S$_{2}$W, W primary knock-on atom (PKA), 2H polytype, bonded to 6 S, 150-atom cell at 0 K, at r2SCAN+rVV10's lattice, kicked about 3° off the line of one of its bonds, away from that neighbour, 42° from pointing at a bonded neighbour, 47° from the c axis, on a line that passes 1.3 Å from the S atom 3.8 Å ahead, one trajectory after a recoil of 20.6 eV | HSE06 on r2SCAN geometries (remark: not checked against measurements) | trajectory maximum of E$_{pot}$ − E$_{pot}$(perfect crystal): 16.48 eV
GaP [F-43m], P primary knock-on atom (PKA), bonded to 4 Ga, 144-atom cell at 0 K, kicked along [-0.08 -1 -0.75], 33° from pointing at a bonded neighbour, on a line that passes 0.6 Å from the P atom 3.8 Å ahead, one trajectory after a recoil of 20.6 eV | PBEsol on r2SCAN geometries (remark: not checked against measurements) | trajectory maximum of E$_{pot}$ − E$_{pot}$(perfect crystal): 14.34 eV
BN [F-43m], B primary knock-on atom (PKA), bonded to 4 N, 184-atom cell at 0 K, kicked along [1 1 0.17], 28° from pointing at a bonded neighbour, on a line that passes 0.3 Å from the B atom 2.5 Å ahead, one trajectory after a recoil of 51.4 eV | HSE06 on r2SCAN geometries (remark: not checked against measurements) | trajectory maximum of E$_{pot}$ − E$_{pot}$(perfect crystal): 40.87 eV
AlSb [F-43m], Al primary knock-on atom (PKA), bonded to 4 Sb, 144-atom cell at 0 K, kicked along [-1 0.15 0.55], 46° from pointing at a bonded neighbour, on a line that passes 1.2 Å from the Sb atom 5.0 Å ahead, one trajectory after a recoil of 20.6 eV | PBEsol on r2SCAN geometries (remark: not checked against measurements) | trajectory maximum of E$_{pot}$ − E$_{pot}$(perfect crystal): 15.15 eV
N$_{2}$OSi$_{2}$, N primary knock-on atom (PKA), sinoite structure, axes c < b < a, bonded to 3 Si, 200-atom cell at 0 K, kicked about 3° off [001], 63° from pointing at a bonded neighbour, on a line that passes 0.2 Å from the N atom 4.8 Å ahead, one trajectory after a recoil of 61.6 eV | RPBE on r2SCAN geometries (remark: not checked against measurements) | trajectory maximum of E$_{pot}$ − E$_{pot}$(perfect crystal): 43.53 eV
GaSb [F-43m], Ga primary knock-on atom (PKA), bonded to 4 Sb, 144-atom cell at 0 K, kicked along [-1 1 0.2], 43° from pointing at a bonded neighbour, on a line that passes 0.6 Å from the Ga atom 4.3 Å ahead, one trajectory after a recoil of 7.57 eV | HSE06 on r2SCAN geometries (remark: not checked against measurements) | trajectory maximum of E$_{pot}$ − E$_{pot}$(perfect crystal): 7.18 eV
Se$_{2}$W, Se primary knock-on atom (PKA), 2H polytype, bonded to 3 W, 150-atom cell at 0 K, at r2SCAN+rVV10's lattice, kicked along [-0.18 -0.82 1 0.12], 50° from pointing at a bonded neighbour, on a line that passes 0.8 Å from the W atom 4.1 Å ahead, one trajectory after a recoil of 51.4 eV | r2SCAN (remark: not checked against measurements) | trajectory maximum of E$_{pot}$ − E$_{pot}$(perfect crystal): 38.80 eV
InGaZnO4, recoiling O atom, layered, Ga/Zn-ordered structure, axes b < a < c, bonded to 1 Ga and 3 In, 182-atom cell at 0 K, kicked along [-0.05 1 0.05], 39° from pointing at a bonded neighbour, on a line that passes 0.5 Å from the O atom 3.3 Å ahead, one trajectory after a recoil of 15.7 eV | r2SCAN molecular dynamics (remark: may be off, as a trajectory didn't conserve energy well; may depend on the k-points and the cell's size) | potential energy relative to the perfect crystal at 314.46 fs: 9.37 eV
As$_{2}$GaIn, As primary knock-on atom (PKA), CuAu-ordered zinc blende structure, bonded to 2 Ga and 2 In, 144-atom cell at 0 K, kicked about 3° off [111], 70° from pointing at a bonded neighbour, on a line that passes 2.2 Å from the As atom 3.3 Å ahead, one trajectory after a recoil of 9.95 eV | r2SCAN molecular dynamics | potential energy relative to the perfect crystal at 60.95 fs: 7.20 eV | potential energy relative to the perfect crystal at 90.76 fs: 8.29 eV | potential energy relative to the perfect crystal at 135.76 fs: 7.91 eV | potential energy relative to the perfect crystal at 203.26 fs: 8.78 eV | potential energy relative to the perfect crystal at 300.76 fs: 7.92 eV
GaN [P63mc], recoiling Ga atom, wurtzite structure, bonded to 4 N, 192-atom cell at 0 K, kicked along [0.91 -0.22 -0.69 -1], 48° from pointing at a bonded neighbour, on a line that passes 0.9 Å from the N atom 4.5 Å ahead, one trajectory after a recoil of 29.7 eV | r2SCAN molecular dynamics | potential energy relative to the perfect crystal at 6.21 fs: 2.45 eV | potential energy relative to the perfect crystal at 8.72 fs: 3.95 eV | potential energy relative to the perfect crystal at 11.3 fs: 5.14 eV | potential energy relative to the perfect crystal at 18.16 fs: 8.53 eV | potential energy relative to the perfect crystal at 25.73 fs: 11.91 eV | potential energy relative to the perfect crystal at 38.07 fs: 13.86 eV
Sb$_{2}$Te$_{3}$, Te primary knock-on atom (PKA), tetradymite structure, bonded to 3 Sb, 140-atom cell at 0 K, at r2SCAN+rVV10's lattice, kicked about 3° off [000-1], 121° from pointing at a bonded neighbour, on a line that passes 2.2 Å from the Sb atom 4.8 Å ahead, one trajectory after a recoil of 10.9 eV | r2SCAN molecular dynamics | potential energy relative to the perfect crystal at 78.57 fs: 5.92 eV | potential energy relative to the perfect crystal at 121.07 fs: 5.85 eV | potential energy relative to the perfect crystal at 179.05 fs: 8.43 eV | potential energy relative to the perfect crystal at 261.55 fs: 8.58 eV | potential energy relative to the perfect crystal at 396.55 fs: 7.12 eV | potential energy relative to the perfect crystal at 591.55 fs: 6.86 eV
N$_{4}$Si$_{3}$, N primary knock-on atom (PKA), β-Si3N4 structure, on a threefold axis, bonded to 3 Si, 182-atom cell at 0 K, kicked along [-0.96 1 -0.04 0.97], 15° from pointing at a bonded neighbour, on a line that passes 0.5 Å from the Si atom 1.7 Å ahead, one trajectory after a recoil of 42.8 eV | RPBE on r2SCAN geometries (remark: not checked against measurements) | trajectory maximum of E$_{pot}$ − E$_{pot}$(perfect crystal): 32.42 eV